Computed values

We ran DFT (r2SCAN) on a near-interfacial B atom occupying one Si site in a stack of SiO2 on the polar planes of 4H-SiC (C-coordinated site (CN = 4) in 4H-SiC, d = 1.5 Å from interface 2, (000-1) C face in contact with SiO2) (remark: one site in one model; shallow levels aren't counted) and found that its lowest-formation-energy charge state with the Fermi level at the valence band edge of 4H-SiC is 1 e and its stable charge state at the CBM of 4H-SiC is -1 e.